According to optB88-vdW//rev-vdW-DF2, the reaction Ti(CH2)(CH3)Cp2* → Ti(CH3)Cp2* + CH2* on Si/Ti-terminated Ti5Si3(0001) (remark: this method puts whole depositions too far uphill; a bond is so stretched that an adsorbate may be little more than its pieces; the program warned about an electronic state; an adsorbate's ring lies on the surface, and has nearly left its metal) has a reaction energy (each species adsorbed separately) of -1.75 eV. At the RPBE//rev-vdW-DF2 level, the H-transfer step from adsorbed CCHCH₂CHCCHCHC to the Pt(111) surface, CCHCH₂CHCCHCHC* → CCHCHCHCCHCHC* + H* (remark: not checked against measurements) shows a reaction energy (each species adsorbed separately) of 0.31 eV.